First-principles data

r2SCAN run on RuCo8 in I4/mmm, lattice fixed to that of RuIr8 finished: avg. NN distance rNN = 2.682 Å, avg. NN distance at the Co site (12 neighbors) = 2.716 Å
r2SCAN run on HfRh4Ag2Si in P4/mmm, on the lattice of HfRh4Zn2Si finished: avg. NN distance rNN = 2.593 Å, mean first-shell distance ⟨R⟩ for the Ag site = 2.739 Å
HSE06 run on Ca4H6BrCl in C2/m, under uniaxial strain of +3% in the [010] direction, other dimensions fixed finished: avg. NN distance rNN = 2.433 Å, shortest Cl–X distance (X in the first shell) = 3.036 Å, distance from chlorine to the furthest atom in its first coordination sphere = 3.345 Å
PBEsol run on FeAlSn in I4mm, +2.25% biaxial strain in the (001) plane, other dimensions held finished: avg. NN distance rNN = 2.646 Å, shortest Fe–X distance (X in the first shell) = 2.650 Å, distance from iron to the furthest atom in its first coordination sphere = 3.350 Å
r2SCAN run on HfNbLiCuSn4 in Pmm2, lattice fixed to that of HfZrLiCuSn4 finished: avg. NN distance rNN = 2.813 Å, avg. NN distance at the Nb site (12 neighbors) = 3.087 Å
HSE06 run on TaNbO5 in Cm, shear strain of +3% between the [001] and [010] directions finished: avg. NN distance rNN = 1.855 Å, shortest O–X distance (X in the first shell) = 1.822 Å, distance from oxygen to the furthest atom in its first coordination sphere = 2.086 Å
r²SCAN+D3(BJ) run on BTe in P-3m1, lattice fixed to that of BSe finished: avg. NN distance rNN = 1.903 Å, avg. NN distance at the Te site (3 neighbors) = 2.165 Å
r2SCAN run on AuCuFe2O4 in P-6m2, under biaxial strain of +2.4% in the (0001) plane, other dimensions fixed finished: avg. NN distance rNN = 1.980 Å, shortest Au–X distance (X in the first shell) = 2.071 Å, distance from gold to the furthest atom in its first coordination sphere = 2.071 Å
r2SCAN run on Cu3Au-type Ni3In, shear strain of +3% between the [001] and [110] directions finished: avg. NN distance rNN = 2.588 Å, shortest Ni–X distance (X in the first shell) = 2.588 Å, distance from nickel to the furthest atom in its first coordination sphere = 2.643 Å
r2SCAN run on V2CrFe in Fm-3m, shear strain of +1.5% between the [110] and [001] directions finished: avg. NN distance rNN = 2.463 Å, shortest V–X distance (X in the first shell) = 2.462 Å, distance from vanadium to the furthest atom in its first coordination sphere = 2.500 Å
PBEsol run on Cd2La3YO8 in Amm2, lattice fixed to that of Mg2La3YO8 finished: avg. NN distance rNN = 2.045 Å, avg. NN distance at the Cd site (6 neighbors) = 2.130 Å
r2SCAN run on RuCu3Al5 in I-4m2, +2.4% uniaxial strain along [100], other dimensions held finished: avg. NN distance rNN = 2.440 Å, shortest Al–X distance (X in the first shell) = 2.415 Å, distance from aluminum to the furthest atom in its first coordination sphere = 3.051 Å